1. V_O near the interfaces of a HfO₂/SiO₂ bilayer on Si(001), 2.6 Å into the amorphous SiO2 from interface 3, the second interface of SiO2 with HfO2, at a site bonded to 1 Hf + 1 Si: HSE06 (remark: one site in one model; this method missed its lab check) effective correlation energy U (charge +1) 0.00 eV
2. substitutional nitrogen impurity (N_O) in an amorphous oxide of In and Zn in the atomic ratio 1:3, O site with initial bond lengths O–In = 2.08, 2.11, 2.35 Å and O–Zn = 2.15 Å: DD-PBE0 (remark: a learned potential made the glass; not checked against measurements, and a related check on crystals missed; a single hole may be bound too weakly; one site in one model) effective correlation energy U -0.76 eV
3. nitrogen substituting for oxygen in amorphous indium gallium zinc oxide (In:Ga:Zn = 5:1:3), oxygen site, original nearest neighbors: Ga 1.88 Å, In 2.16 Å, In 2.18 Å, In 2.23 Å: HSE06 (remark: a learned potential made the glass; not checked against measurements, and a related check on crystals missed; a single hole may be bound too weakly; one site in one model) effective correlation energy U -0.10 eV
4. interstitial H near the a-SiO₂/a-InGaZnO₄ interface, 4.0 Å inside a-InGaZnO₄ from interface 2, coordinated by 1 O (q = +1) or 1 Ga (q = -1): TASK (remark: one site in one model; its depth differs with its charge; the same calculation in HSE06 missed its lab check) effective correlation energy U (charge 0) -4.65 eV
5. self-trapped holes (a peroxide at charge +2) in amorphous In-Ga oxide (In:Ga = 1:2), on atoms within a few Å of an O site at the top of the valence band, originally bonded to Ga at 1.80 Å, In at 2.13 Å, In at 2.20 Å: r2SCAN (remark: a learned potential made the glass; not checked against measurements, and a related check on crystals missed; a single hole may be bound too weakly; one site in one model) effective correlation energy U -0.32 eV
6. peroxide-type STH defect (q = +2) in a-In₂O₃, in a few-Å radius around an O site at the VB edge, original nearest neighbors In 2.06 Å, In 2.12 Å, In 2.35 Å: r2SCAN (remark: a learned potential made the glass; not checked against measurements, and a related check on crystals missed; a single hole may be bound too weakly; one site in one model) effective correlation energy U -0.63 eV
7. near-interface Si dangling bond backed by three C, SiO₂ on 4H-SiC(11̄00), 0.3 Å into the 4H-SiC from interface 1: HISS (remark: one site in one model; the same calculation in HSE06 failed its lab check) effective correlation energy U (charge 0) 1.58 eV
8. an interstitial O2 molecule in amorphous InGaZnO4 of low density (5.53 g/cm³), at a site beside a void where it rests at charge 0 as a triplet O2 molecule, with O bonded to no metal, and O bonded to no metal: r2SCAN (remark: a learned potential made the glass; not checked against measurements, and a related check on crystals missed; one site in one model) effective correlation energy U -0.29 eV
9. missing O atom near the interface of amorphous HfO₂ with amorphous InGa₃Zn₂O₈, z = 5.0 Å into a-InGa₃Zn₂O₈ (z = 0 at interface 2), bonding neighbors: 2 Ga, 1 In: HSE06 (remark: one site in one model; a nearby site is lower; a lower state of another sort isn't counted; includes a wider rearrangement of the stack; not converged with the cell's size; a lower structure may be missing; this method missed its lab check) effective correlation energy U (charge +1) -2.33 eV
10. interstitial H near the a-Al₂O₃/a-In₃GaZn₂O₈ interface, depth of 0.5 Å in amorphous Al₂O₃ from interface 2, 1 O neighbor(s) in charge state +1, 1 In and 1 Zn neighbor(s) in charge state -1: r2SCAN (remark: one site in one model; its depth differs with its charge; the same calculation in HSE06 missed its lab check) effective correlation energy U (charge 0) -4.31 eV
11. an interstitial O2 molecule in amorphous In-Ga-Zn oxide (In:Ga:Zn = 3:1:1), at a site beside a void where it rests at charge 0 as a triplet O2 molecule, with O bonded to In at 2.59 Å, and O bonded to no metal: HISS (remark: a learned potential made the glass; not checked against measurements, and a related check on crystals missed; one site in one model; includes a lasting rearrangement of the glass) effective correlation energy U 0.45 eV
12. O vacancy near where Al₂O₃ meets the cation-terminated (001) face of In₀.₅Ga₀.₅As, 3.3 Å into the amorphous Al2O3 from interface 2, the lower cation-terminated (001) face of In0.5Ga0.5As against Al2O3, at a site bonded to 3 Al: TASK (remark: one site in one model; a nearby site is lower; a lower state of another sort isn't counted; a lower structure may be missing; the same calculation in HSE06 missed its lab check) effective correlation energy U (charge +1) -1.41 eV
13. self-trapped-hole peroxide state (q = +2) in a-In-Ga-Zn-O with In:Ga:Zn = 2:1:1, on atoms near (within a few Å of) an O site of the highest valence state, which started with one Zn bond of 1.98 Å and In bonds of 2.15, 2.17 and 2.32 Å: r2SCAN (remark: a learned potential made the glass; not checked against measurements, and a related check on crystals missed; a single hole may be bound too weakly; one site in one model; a lower form of another sort isn't counted; the holes would rather be in the valence band) effective correlation energy U -0.93 eV
14. a Si vacancy near the interface of HfO2/SiO2 on Si0.75Ge0.25(001) strained to Si, 1.7 Å into the Si0.75Ge0.25 from interface 1, the upper (001) face of Si0.75Ge0.25 against SiO2, at a site bonded to 1 Ge + 3 Si: TASK (remark: one site in one model; a nearby site is lower; a lower state of another sort isn't counted; includes a wider rearrangement of the stack; not converged with the cell's size; the same calculation in HSE06 missed its lab check) effective correlation energy U (charge -1) 0.61 eV
15. an O vacancy near the interface of amorphous Hf0.5Zr0.5O2 on amorphous SiO2, 3.1 Å into the amorphous SiO2 from interface 1, at a site bonded to 2 Si: HSE06 (remark: one site in one model; a nearby site is lower; a lower state of another sort isn't counted; not converged with the cell's size; this method missed its lab check) effective correlation energy U (charge +1) -1.22 eV
16. an N vacancy near the interface of Si3N4 on the polar faces of Al0.25Ga0.75N, 5.8 Å into the Al0.25Ga0.75N from interface 2, the N face, (000-1), of Al0.25Ga0.75N against Si3N4, at a site bonded to 2 Al + 2 Ga: TASK (remark: one site in one model; the same calculation in HSE06 missed its lab check) effective correlation energy U (charge +2) -0.03 eV, effective correlation energy U (charge +1) 2.96 eV
17. nitrided SiO₂/Si(001), Si dangling bond (backed by three Si, a model of the Pb1 centre) near the interface, 0.6 Å from interface 2 on the Si side: r2SCAN (remark: one site in one model; the same calculation in HSE06 failed its lab check) effective correlation energy U (charge 0) 0.99 eV
18. interstitial H near the Al₂O₃/Al₀.₂₅Ga₀.₇₅N(0001) interface, 5.0 Å from interface 1 into the amorphous Al₂O₃ layer, Ga-polar Al₀.₂₅Ga₀.₇₅N(0001) in contact with a-Al₂O₃, +1 charge state bonded to 1 O, -1 charge state bonded to 2 Al: r2SCAN (remark: one site in one model; the H stays a proton, with its electrons on the stack's own atoms; its depth differs with its charge; the same calculation in HSE06 missed its lab check) effective correlation energy U (charge 0) -3.14 eV
19. interstitial oxygen in amorphous indium gallium zinc oxide (In:Ga:Zn = 3:2:1), peroxo site (q = 0 geometry), O(1)–In 2.10/2.12 Å, O(2)–Zn 2.18 Å, O(2)–In 2.21 Å: HSE06 (remark: a learned potential made the glass; not checked against measurements, and a related check on crystals missed; a single hole may be bound too weakly; one site in one model; a lower form of another sort isn't counted) effective correlation energy U -0.88 eV
20. substitutional nitrogen impurity (N_O) in an amorphous oxide of Ga and Zn in the atomic ratio 1:2, at the oxygen site bound to gallium at 1.86 and 1.87 Å and to zinc at 2.00 Å before defect formation: HSE06 (relaxed in HSE06) (remark: a learned potential made the glass; not checked against measurements, and a related check on crystals missed; one site in one model) effective correlation energy U -0.13 eV
21. interstitial O in amorphous In-Ga-Zn oxide (In:Ga:Zn = 4:1:1), at a site where it rests at charge 0 as a peroxide ion, with O bonded to In at 2.12 Å, Ga at 2.18 Å, and O bonded to Zn at 1.97 Å, In at 2.12 Å: r2SCAN (remark: a learned potential made the glass; not checked against measurements, and a related check on crystals missed; a single hole may be bound too weakly; one site in one model; includes a lasting rearrangement of the glass; a lower form of another sort isn't counted) effective correlation energy U -0.35 eV
22. self-trapped-hole peroxide state (q = +2) in a-In-Ga-Zn-O with In:Ga:Zn = 5:1:6, on atoms within a few Å of an O site at the top of the valence band, originally bonded to Zn at 1.99 Å, Zn at 2.01 Å, In at 2.10 Å, Zn at 2.17 Å: HSE06 (relaxed in HSE06) (remark: a learned potential made the glass; not checked against measurements, and a related check on crystals missed; one site in one model) effective correlation energy U -0.75 eV
23. interstitial O near the a-Al₂O₃/a-InGa₃Zn₂O₈ interface, 0.9 Å into the amorphous InGa3Zn2O8 from interface 2, bonded to 1 Al + 1 Ga + 1 O at charge +2, bonded to 1 Ga + 1 In + 1 Zn at charge -2: TASK (remark: one site in one model; the same calculation in HSE06 missed its lab check) effective correlation energy U (charge +1) 0.46 eV
24. nitrogen substituting for oxygen in amorphous indium gallium zinc oxide (In:Ga:Zn = 10:1:1), 3-fold O site, pre-defect bonds to In of 2.09/2.15/2.18 Å: HSE06 (relaxed in HSE06) (remark: a learned potential made the glass; not checked against measurements, and a related check on crystals missed; one site in one model) effective correlation energy U 0.33 eV